Calculated properties

gas-phase reaction MoCl2(NH2)3 → MoCl2(NH2)2 + NH2; a collision-limit estimate on CCSD(T)//PBE0-D3(BJ) (remark: not checked against measurements); log10 of the upper limit to the high-pressure-limit rate constant (s⁻¹) at 200 °C: -10.5; log10 of the upper limit to the high-pressure-limit rate constant (s⁻¹) at 300 °C: -5.2; log10 of the upper limit to the high-pressure-limit rate constant (s⁻¹) at 400 °C: -1.6
the gas-phase reaction AlBr3(thf) → AlBr3 + THF, thf: tetrahydrofuran; a collision-limit estimate on r2SCAN-D4//PBE0-D3(BJ) (remark: not checked against measurements); log10 of the upper limit to the high-pressure-limit rate constant (s⁻¹) at 200 °C: 2.5; log10 of the upper limit to the high-pressure-limit rate constant (s⁻¹) at 300 °C: 5.3; log10 of the upper limit to the high-pressure-limit rate constant (s⁻¹) at 400 °C: 7.2
gas-phase reaction [ZnHCl]2 → 2 ZnHCl; a collision-limit estimate on r2SCAN-D4//PBE0-D3(BJ) (remark: not checked against measurements); log10 of the upper limit to the high-pressure-limit rate constant (s⁻¹) at 200 °C: 7.6; log10 of the upper limit to the high-pressure-limit rate constant (s⁻¹) at 300 °C: 9.1; log10 of the upper limit to the high-pressure-limit rate constant (s⁻¹) at 400 °C: 10.2
gas-phase reaction [BiCl3]2 → 2 BiCl3; a collision-limit estimate on ωB97M-V//PBE0-D3(BJ) (remark: not checked against measurements); log10 of the upper limit to the high-pressure-limit rate constant (s⁻¹) at 200 °C: 12.3
gas-phase reaction W(C6H6)2 → W(C6H6) + C6H6; a collision-limit estimate on ωB97M(2)//PBE0-D3(BJ) (remark: not checked against measurements; far from the other functionals; a ground state's spin is unsure); log10 of the upper limit to the high-pressure-limit rate constant (s⁻¹) at 200 °C: -27.1; log10 of the upper limit to the high-pressure-limit rate constant (s⁻¹) at 300 °C: -18.9; log10 of the upper limit to the high-pressure-limit rate constant (s⁻¹) at 400 °C: -13.2
gas-phase reaction Ir(allyl)(chd) → Ir(chd) + allyl, chd: 1,3-cyclohexadiene; a collision-limit estimate on CCSD(T)//PBE0-D3(BJ) (remark: not checked against measurements; the program warned about an electronic state); log10 of the upper limit to the high-pressure-limit rate constant (s⁻¹) at 200 °C: -24.2; log10 of the upper limit to the high-pressure-limit rate constant (s⁻¹) at 300 °C: -16.5; log10 of the upper limit to the high-pressure-limit rate constant (s⁻¹) at 400 °C: -11.1
the gas-phase reaction SiMe3(NiPr2) → SiMe3 + NiPr2; a collision-limit estimate on ωB97M-V//PBE0-D3(BJ) (remark: not checked against measurements); log10 of the upper limit to the high-pressure-limit rate constant (s⁻¹) at 200 °C: -23.0; log10 of the upper limit to the high-pressure-limit rate constant (s⁻¹) at 300 °C: -15.5; log10 of the upper limit to the high-pressure-limit rate constant (s⁻¹) at 400 °C: -10.3
the gas-phase reaction BHBr2 → BHBr + Br; a collision-limit estimate on r2SCAN-D4//PBE0-D3(BJ) (remark: not checked against measurements); log10 of the upper limit to the high-pressure-limit rate constant (s⁻¹) at 200 °C: -29.4; log10 of the upper limit to the high-pressure-limit rate constant (s⁻¹) at 300 °C: -21.4; log10 of the upper limit to the high-pressure-limit rate constant (s⁻¹) at 400 °C: -15.7
gas-phase reaction LaCp2(NMe2) → LaCp2 + NMe2; a collision-limit estimate on ωB97M-V//PBE0-D3(BJ) (remark: not checked against measurements); log10 of the upper limit to the high-pressure-limit rate constant (s⁻¹) at 200 °C: -19.3; log10 of the upper limit to the high-pressure-limit rate constant (s⁻¹) at 300 °C: -12.7; log10 of the upper limit to the high-pressure-limit rate constant (s⁻¹) at 400 °C: -8.0
gas-phase reaction [In(CF3)3]2 → 2 In(CF3)3; a collision-limit estimate on ωB97M-V//PBE0-D3(BJ) (remark: not checked against measurements; the dimer is a loose pair); log10 of the upper limit to the high-pressure-limit rate constant (s⁻¹) at 200 °C: 12.8
gas-phase reaction InH2F → InHF + H; a collision-limit estimate on r2SCAN-D4//PBE0-D3(BJ) (remark: not checked against measurements); log10 of the upper limit to the high-pressure-limit rate constant (s⁻¹) at 200 °C: -13.8; log10 of the upper limit to the high-pressure-limit rate constant (s⁻¹) at 300 °C: -8.4; log10 of the upper limit to the high-pressure-limit rate constant (s⁻¹) at 400 °C: -4.7
gas-phase reaction InMe2(SH) → InMe2 + SH; a collision-limit estimate on PBE0-D3(BJ) (remark: not checked against measurements); log10 of the upper limit to the high-pressure-limit rate constant (s⁻¹) at 200 °C: -18.9; log10 of the upper limit to the high-pressure-limit rate constant (s⁻¹) at 300 °C: -12.6; log10 of the upper limit to the high-pressure-limit rate constant (s⁻¹) at 400 °C: -8.1
the gas-phase reaction Fe(CO)4(PF3) → Fe(CO)4 + PF3; a collision-limit estimate on CCSD(T)//PBE0-D3(BJ) (remark: not checked against measurements; a ground state's spin is unsure; a large T1 diagnostic); log10 of the upper limit to the high-pressure-limit rate constant (s⁻¹) at 200 °C: -1.5; log10 of the upper limit to the high-pressure-limit rate constant (s⁻¹) at 300 °C: 2.3; log10 of the upper limit to the high-pressure-limit rate constant (s⁻¹) at 400 °C: 4.8
gas-phase reaction BHF2 → BF2 + H; a collision-limit estimate on ωB97M-V//PBE0-D3(BJ) (remark: not checked against measurements); log10 of the upper limit to the high-pressure-limit rate constant (s⁻¹) at 200 °C: -33.8; log10 of the upper limit to the high-pressure-limit rate constant (s⁻¹) at 300 °C: -25.0; log10 of the upper limit to the high-pressure-limit rate constant (s⁻¹) at 400 °C: -18.8
gas-phase reaction MoO(OiPr)4 → MoO(OiPr)3 + OiPr; a collision-limit estimate on PBE0-D3(BJ) (remark: not checked against measurements); log10 of the upper limit to the high-pressure-limit rate constant (s⁻¹) at 200 °C: -7.7; log10 of the upper limit to the high-pressure-limit rate constant (s⁻¹) at 300 °C: -2.6; log10 of the upper limit to the high-pressure-limit rate constant (s⁻¹) at 400 °C: 0.9
the gas-phase reaction BiCl2(OEt) → BiCl2 + OEt; a collision-limit estimate on r2SCAN-D4//PBE0-D3(BJ) (remark: not checked against measurements); log10 of the upper limit to the high-pressure-limit rate constant (s⁻¹) at 200 °C: -6.8; log10 of the upper limit to the high-pressure-limit rate constant (s⁻¹) at 300 °C: -2.2; log10 of the upper limit to the high-pressure-limit rate constant (s⁻¹) at 400 °C: 1.1
gas-phase reaction SnCl3(NMe2) → SnCl3 + NMe2; a collision-limit estimate on ωB97M(2)//PBE0-D3(BJ) (remark: not checked against measurements); log10 of the upper limit to the high-pressure-limit rate constant (s⁻¹) at 200 °C: -8.8; log10 of the upper limit to the high-pressure-limit rate constant (s⁻¹) at 300 °C: -3.9; log10 of the upper limit to the high-pressure-limit rate constant (s⁻¹) at 400 °C: -0.4
the gas-phase reaction LiH → Li + H; a collision-limit estimate on PBE0-D3(BJ) (remark: not checked against measurements); log10 of the upper limit to the high-pressure-limit rate constant (s⁻¹) at 200 °C: -8.9; log10 of the upper limit to the high-pressure-limit rate constant (s⁻¹) at 300 °C: -4.7; log10 of the upper limit to the high-pressure-limit rate constant (s⁻¹) at 400 °C: -1.8
gas-phase reaction MoCl3(NH2)2 → MoCl2(NH2)2 + Cl; a collision-limit estimate on ωB97M(2)//PBE0-D3(BJ) (remark: not checked against measurements); log10 of the upper limit to the high-pressure-limit rate constant (s⁻¹) at 200 °C: -14.0; log10 of the upper limit to the high-pressure-limit rate constant (s⁻¹) at 300 °C: -8.5; log10 of the upper limit to the high-pressure-limit rate constant (s⁻¹) at 400 °C: -4.6
gas-phase reaction GeCl3(OMe) → GeCl3 + OMe; a collision-limit estimate on CCSD(T)//PBE0-D3(BJ) (remark: not checked against measurements); log10 of the upper limit to the high-pressure-limit rate constant (s⁻¹) at 200 °C: -22.0; log10 of the upper limit to the high-pressure-limit rate constant (s⁻¹) at 300 °C: -14.9; log10 of the upper limit to the high-pressure-limit rate constant (s⁻¹) at 400 °C: -9.9
gas-phase reaction TiF4 → TiF3 + F; a collision-limit estimate on CCSD(T)//PBE0-D3(BJ) (remark: not checked against measurements); log10 of the upper limit to the high-pressure-limit rate constant (s⁻¹) at 200 °C: -43.0; log10 of the upper limit to the high-pressure-limit rate constant (s⁻¹) at 300 °C: -32.4; log10 of the upper limit to the high-pressure-limit rate constant (s⁻¹) at 400 °C: -25.0
gas-phase reaction Sn(NMe2)(OH)3 → Sn(OH)3 + NMe2; a collision-limit estimate on ωB97M-V//PBE0-D3(BJ) (remark: not checked against measurements); log10 of the upper limit to the high-pressure-limit rate constant (s⁻¹) at 200 °C: -7.5; log10 of the upper limit to the high-pressure-limit rate constant (s⁻¹) at 300 °C: -2.8; log10 of the upper limit to the high-pressure-limit rate constant (s⁻¹) at 400 °C: 0.4
gas-phase reaction NH2Br → NHBr + H; a collision-limit estimate on ωB97M(2)//PBE0-D3(BJ) (remark: not checked against measurements); log10 of the upper limit to the high-pressure-limit rate constant (s⁻¹) at 200 °C: -26.6; log10 of the upper limit to the high-pressure-limit rate constant (s⁻¹) at 300 °C: -19.0; log10 of the upper limit to the high-pressure-limit rate constant (s⁻¹) at 400 °C: -13.7
gas-phase reaction GaH2Et → GaHEt + H; a collision-limit estimate on ωB97M(2)//PBE0-D3(BJ) (remark: not checked against measurements); log10 of the upper limit to the high-pressure-limit rate constant (s⁻¹) at 200 °C: -20.6; log10 of the upper limit to the high-pressure-limit rate constant (s⁻¹) at 300 °C: -14.1; log10 of the upper limit to the high-pressure-limit rate constant (s⁻¹) at 400 °C: -9.5